First-principles data

| formula | space group | theory | remark | result |
|---|---|---|---|---|
| Co$_{8}$Ni$_{3}$ | C2/m, monoclinic | DFT (r2SCAN) | - | C46 -2.4 GPa |
| RuP3 | P-1 | DFT (r2SCAN) | - | C11 343 GPa; C12 87.4 GPa; C13 57.5 GPa; C22 347 GPa; C23 81.4 GPa; C33 389 GPa |
| Co$_{2}$Sb$_{2}$ScTa | Pmn2$_{1}$, orthorhombic | r2SCAN shifted to the HSE06 gap | - | calculated blueshift of the absorption onset from the bandgap 0.56 eV; optical absorption edge at 10 μm⁻¹ (direct transitions only) 2.02 eV; coefficient of direct absorption for 589 nm light 19 per μm; maximum theoretical PV efficiency for a 0.5-micrometer-thick absorber (direct absorption only) 18.2 % |
| CsScSe$_{4}$ | P4/nbm, tetragonal | hybrid DFT (HSE06) | - | calculated band gap 0.93 eV |
| CsIrO$_{6}$Te | Imma, orthorhombic | DFT (r2SCAN) | With all its spins parallel, the crystal lies 41 meV per spin above this order in r2SCAN, which is far more than in the model. So its spins don't follow the model, and none of these values can be relied on | average on-site plus induced spin moment μ$_{s}$ per Ir 1.61 Bohr magnetons |
| Ge$_{3}$PrV | P6$_{3}$/mmc, hexagonal | DFT (r2SCAN) | - | CIELAB lightness L* 80; a* coordinate in CIELAB color space 0.00; CIELAB b* 1; C* value in CIELAB color space 1 |
| AgIn$_{3}$La$_{2}$ | Pmm2, orthorhombic | DFT (r2SCAN) | - | net magnetic moment μ 0.07 μ_B/atom |
| AgCuHgSe$_{4}$Si | I-4, tetragonal | DFT (r2SCAN) | - | B/G 3.16; longitudinal elastic wave velocity (v$_{l}$) 3.72 km s⁻¹; transverse elastic wave velocity v$_{t}$ 1.75 km s⁻¹; mean sound speed 1.97 km s⁻¹; T$_{Debye}$ 204 K; minimum lattice thermal conductivity 0.48 W/(m·K) |
| Ba$_{2}$PdSi$_{3}$ | Fmmm, orthorhombic | DFT (r2SCAN) | - | ρ × λ (worst axis) 63.1 ×10⁻¹⁶ Ω m² |
| Mg2Pt9Bi | P4/mmm | DFT (r2SCAN) | - | ω$_{p}$ 3.74 eV; root-mean-square Fermi velocity 3.73 ×10⁵ m/s; ρ$_{0λ}$ product 14.5 ×10⁻¹⁶ Ω m²; minimum unscreened plasma frequency 2.73 eV; ħω_p (max) 4.16 eV; ρ$_{0λ}$ along the best axis 11.7 ×10⁻¹⁶ Ω m² |
| C$_{30}$H$_{22}$Co$_{2}$N$_{4}$O$_{10}$ | P-1, triclinic | r2SCAN+rVV10 | - | E$_{f}$ -0.32 eV/atom |
| F$_{8}$K$_{2}$NaPb | P2/m, monoclinic | DFT (r2SCAN) | - | F–F nearest-neighbor distance 1.95 Å; distance between the nearest lead and fluorine atoms 2.09 Å; distance between the nearest sodium and fluorine atoms 2.27 Å; distance between the nearest potassium and fluorine atoms 2.57 Å |